Calculated properties

α-cristobalite SiO$_{2}$(101) slab with single (Q3) silanols at a coverage of 4.9 nm⁻², surface O atom (bonded to H and Si, and to Ga of the adsorbate; donating an H bond to O; 0.1 Å below the adsorbate-free surface's top heavy atom) beside the adsorbed product of the step O-GaEt2* + O3 → O-GaEt(OOOEt)* (earlier: GaEt3 binds at O-H and loses Et as C2H6), surface coverage 0.61 nm⁻² by r2SCAN on r2SCAN+rVV10 geometries (remark: the product may have lower forms) → Bader atomic charge q(O) in the electronic ground state -1.46 e, net Bader charge of the core-ionized oxygen atom, core-hole charge included -1.04 e
4H-silicon carbide, interstitial oxygen complexed with substitutional titanium on the silicon site (O$_{\mathrm{i}}$–Ti$_{\mathrm{Si}}$), 4H polytype, charge -2, on the Si site with 4 C at 1.88 to 1.89 Å, atom: Ti with 1 O at 1.90 Å and 4 C at 2.06 to 2.11 Å, part of the defect by HSE06 ΔSCF on r2SCAN geometries (remark: such values missed their lab check, which had only other elements) → Ti 2p core-level shift with respect to Ti_Si in the 0 charge state -0.84 eV
the reaction WOCl4(g) + 3/2 chd(g) → W(s) + 4/3 C6H6(g) + CO(g) + 4 HCl(g), chd: 1,3-cyclohexadiene by RPBE//rev-vdW-DF2 (remark: this method missed its lab check, putting depositions too far uphill) → reaction energy (electronic) 2.38 eV, Gibbs free energy of reaction at 200 °C and 1 bar partial pressure of each gas -0.54 eV, Gibbs free energy of reaction at 300 °C and 1 bar partial pressure of each gas -1.06 eV, Gibbs free energy of reaction at 400 °C and 1 bar partial pressure of each gas -1.58 eV
amorphous 1:1:4 indium-gallium-zinc oxide, O atom (bonded to 1 Ga and 3 Zn; 2.89 Å from the defect) at interstitial H (charge -1; as a hydroxyl; nearest metals Zn at 2.5 Å, Zn at 2.7 Å, Zn at 2.8 Å, Zn at 2.8 Å and Ga at 3.0 Å) by LAK on r2SCAN geometries (remark: such values missed their lab check; a learned potential made the glass; metals trap two of the electrons, and in HSE06 such forms are almost never as stable as charge +1) → ¹⁷O C_Q -2.20 MHz
zinc-blende indium arsenide, substitutional niobium on the indium site (NbIn), charge state +1, 1 unpaired electron, free-carrier scattering neglected, defect concentration 1 × 10²⁰ cm⁻³ by r2SCAN + T-matrix and Boltzmann transport (remark: this method missed its lab check on dopants that give free carriers; the defect's scattering is probably a little low; leaves out scattering by the defect's spin or reorientation; the host's gap nearly or wholly closes in this functional; sensitive to a small gap between the defect's levels) → avg. phonon-defect relaxation rate 1/τ$_{def}$ (f = 0.5 THz) 0.14 ns⁻¹, avg. phonon-defect relaxation rate 1/τ$_{def}$ (f = 1 THz) 5.7 ns⁻¹, avg. phonon-defect relaxation rate 1/τ$_{def}$ (f = 1.5 THz) 43 ns⁻¹, avg. phonon-defect relaxation rate 1/τ$_{def}$ (f = 2 THz) 55 ns⁻¹
the aqueous cleavage of the Ti-N bond of Ti(OOH)(OH)2-NHTi(OH)3 (a cluster model of titanium nitride in peroxide) by HF, 3 further explicit waters, etchant at 1 mol/L, a path on which the metal first binds the new group by ωB97M-V/C-PCM//B3LYP-D4 (remark: this method missed its lab check; the change with temperature is unreliable; the metal has fewer neighbors than in many solids, so may react far more easily than its film; the metal may hold too few waters; ωB97M-V's barriers on metals are below measured ones; forms with a further bridge, which can be much lower, were left out) → lg(k/s⁻¹) per bond from Eyring theory at 80 °C and c(etchant) = 1 mol/L 10.3
splitting of surface-bound H$_{2}$O$_{2}$ into 2 surface-bound OH fragments on iridium(111) with a pre-existing oxygen coverage of 9.7 atoms per nm², lateral cell area: 1.03 nm² by harmonic transition-state theory on r2SCAN+rVV10//rev-vdW-DF2 (remark: the same calculation in rev-vdW-DF2 missed its lab check on clean surfaces' barriers; a structure isn't fully relaxed; the layer rearranges into a higher form than its reference, and a lower one may exist; the search may have missed a lower arrangement of the layer; any barrier to entering the layer is left out) → log10 of the probability of reaction per impinging gas molecule at 300 °C, provided the layer does not block it -0.6
adsorbate-free Cu(111), intact adsorbed GeCl2, surface coverage 1.14 nm⁻² by r2SCAN on r2SCAN+rVV10 geometries (remark: at best metastable, as a reacted form is lower) → post-adsorption work function φ 4.82 eV
ZrO$_{2}$:La (Pca2₁, 6.25% cation-site substitution, 1.56% of O sites vacant for charge balance), Zr$_{30}$La$_{2}$O$_{63}$ SQS (one configuration), (111) film strained biaxially by -1%, collective polarization reversal, anions crossing the cation planes, Pbcm-mediated by r²SCAN (remark: not checked against measurements) → energy barrier for polarization reversal 130.0 meV per formula unit, energy of the switched state relative to the initial state, with the dopant sites unchanged 8.4 meV per formula unit, switched charge density along c divided by two (P$_{s}$) 65.6 μC cm⁻²
titanium disilicide (Cmcm, No. 63), titanium vacancy hopping, self-diffusion, a the shortest and b the longest axis by PBEsol on r2SCAN geometries (remark: not checked against measurements; an upper bound; activation energies built on it missed their lab check) → migration barrier within the (010) plane 5.72 eV, upper bound on the barrier to 3D long-range migration, E$_{m}$ 6.97 eV
gaseous La(OH)(OEt)2, name: diethoxo(hydroxo)lanthanum by ωB97M-V//ωB97X-D3(BJ) → O 2p character of the orbital vacated on vertical ionization 72 %, H 1s character of the orbital vacated on vertical ionization 14 %, C 2p character of the orbital vacated on vertical ionization 8 %, root-mean-square radius of the orbital emptied on vertical ionisation 1.5 Å
bare monoclinic HfO2(-111), C atom (bonded to H, 2 C and Mg; one of 3 alike) of intact adsorbed MgCp2, coverage 0.76 per nm² by PBEsol ΔSCF on r2SCAN+rVV10 geometries (remark: its lab check passed, but had no case like this; partly dissociated, with a bond stretched by over 18%) → C 1s BE (vs. E$_{vac}$ of the adsorbate-free surface, one-point calibration to experiment) 289.37 eV
(OH + H)/AlN(10$\bar{1}$0) at full coverage (one OH atop each surface Al, one H atop each surface N), band of the O-H stretch of weakly hydrogen-bonded OH bonded to Al (3 modes per cell) at the reacting site before the step O-H* + Hf(NMe2)4 → O-Hf(NMe2)3* + HNMe2, A$_{cell}$ = 0.9 nm² by r2SCAN+rVV10 (remark: not checked against measurements) → infrared intensity per cell for polarization perpendicular to the surface 42 km/mol
amorphous 2:3:1 indium-gallium-zinc oxide, Ga atom (bonded to 4 O; 3.13 Å from the defect) at an O vacancy holding one H (charge +1; as H on metal; the missing O was bonded to 1 In, 2 Ga and 1 Zn; nearest metals Ga at 1.8 Å, Zn at 2.2 Å, In at 2.4 Å, Ga at 3.1 Å and Zn at 3.5 Å) by LAK on r2SCAN geometries (remark: such values missed their lab check; a learned potential made the glass; includes a lasting rearrangement of the glass) → quadrupole interaction constant C_Q of the ⁷¹Ga nucleus -23.8 MHz
exchange reaction WH$_{2}$F$_{4}$(g) + AlH$_{3}$(g) → WH$_{3}$F$_{3}$(g) + AlH$_{2}$F(g) by ωB97X-D3(BJ) → Δ$_{r}$S(298 K, 1 bar) 27.8 J/(mol K), ZPE contribution to the enthalpy of reaction 2.4 kJ/mol
Ge dangling bond back-bonded to three O atoms near the GeO$_{2}$/Ge(111) interface, z = 5.9 Å into amorphous GeO$_{2}$, with z = 0 at interface 2 by HSE06 (remark: one site in one model; its depth differs with its charge; this method missed its lab check; includes rebonding) → configuration coordinate displacement ΔQ for the +1/0 transition 14.1 amu^½ Å
wurtzite beryllium oxide, substitutional rhenium on the beryllium site (ReBe) by r²SCAN (remark: this charge state isn't settled) → net atomic charge of Re from Bader analysis, defect charge state -2 -0.09 e
amorphous Ga-Zn oxide (Ga:Zn = 5:1), O atom (bonded to 3 Ga; 2.12 Å from the defect) at an O vacancy (charge +2; the missing O was bonded to 2 Ga and 2 Zn; nearest metals Ga at 2.2 Å, Ga at 2.4 Å, Zn at 2.5 Å, Zn at 2.8 Å and Ga at 3.4 Å) by r²SCAN (remark: not checked against measurements; a learned potential made the glass; without the cell's charged background, about 0.2 eV higher per unit of positive charge; with the core hole its sign may differ) → initial-state O 1s core-level binding energy shift relative to the O average in the defect-free film 0.55 eV, ΔE$_{B}$(O 1s, initial state) with respect to the same site in the defect-free cell 1.00 eV
β-Si3N4(0001) with 6.0 F and 6.0 NH per nm², etch step (*N)SiF3 + HF(g) + HF(g) → *NH + HF(g) + SiF4(g) (HF breaking the last Si-N back bond, with a second HF as the proton's relay; once the site has reacted with 2 HF), 1.50 nm² cell by transition-state theory on HSE06-D3(BJ)//r2SCAN+rVV10 with a CCSD(T) cluster correction (remark: r2SCAN+rVV10 missed its lab check on barriers) → log10 k (k in s⁻¹, reaction from the adsorbed state, 25 °C) -13.6, log10 k (k in s⁻¹, reaction from the adsorbed state, 250 °C) -3.2, log10 k (k in s⁻¹, reaction from the adsorbed state, 600 °C) 2.2
a-InGaO (In:Ga = 1:1), H atom (neighbours Ga at 1.67 Å (which has 3 O), Ga at 1.89 Å (4 O); nearest O at 2.52 and 2.54 Å) at an O vacancy holding one H (charge +1; as H on metal; the missing O was bonded to 3 Ga; nearest metals Ga at 1.7 Å, Ga at 2.0 Å, Ga at 2.3 Å, Ga at 3.3 Å and In at 3.5 Å) by r²SCAN (remark: such values missed their lab check, which had only other elements; a learned potential made the glass) → ²H quadrupolar coupling constant (C_Q) 0.072 MHz, η (EFG) 0.08
HfO$_{2}$, tetragonal, S.G. P42/nmc, cation sites 12.5% Al and 6.25% Mo, cell and ions relaxed to zero stress, single Hf$_{26}$Al$_{4}$Mo$_{2}$O$_{64}$ SQS cell by r2SCAN+rVV10 (remark: not checked against measurements; the tetragonal cell is distorted, and is tetragonal only on average) → calculated electronic band gap (counting any defect levels) 2.45 eV
reaction Al(iPr-amd)Cl2* → AlCl2* + iPr-amd* on Al/Cu-terminated θ-CuAl2(101), iPr-amd: N,N'-diisopropylacetamidinate by harmonic transition-state theory on optB88-vdW//rev-vdW-DF2 (remark: the same calculation in rev-vdW-DF2 missed its lab check on barriers) → 200 °C forward rate constant, log10(k/s⁻¹) 1.7, 300 °C forward rate constant, log10(k/s⁻¹) 3.6, 400 °C forward rate constant, log10(k/s⁻¹) 5.0, log10 k$_{b}$ (s⁻¹ per site, unit coverages) at 300 °C 4.1, log10 of the reaction probability per incident gas molecule at 300 °C -5.6
reaction Ru(Me-amd)2(CO)2* → Ru(Me-amd)2(CO)* + CO* on Ru(0001) precovered with 13.2 Al per nm², 1.59 nm² cell, Me-amd: N,N'-dimethylacetamidinate by rev-vdW-DF2 (remark: this method missed its lab check on clean surfaces' barriers; the surface itself rearranges; the search may have missed a lower arrangement of the layer; the clean surface was searched harder than the layer; it binds differently on the clean surface) → transition-state energy relative to that on the clean surface, both referenced to the gas phase 4.11 eV
the reaction chd* → cyclo[CH2CHCHCHCHCH]* + H* on Rh(111) precovered with 1.9 acac per nm², 1.57 nm² cell, acac: acetylacetonate, chd: 1,3-cyclohexadiene by rev-vdW-DF2 → carbon-hydrogen distance in the activated complex (bond being broken) 1.38 Å, magnitude of the imaginary frequency at the transition state in the rigid-slab approximation 439 cm^-1, net atomic Bader charges summed over the adsorbate in the transition state 0.08 e, ZPE(TS) − ZPE(reactant state) -0.11 eV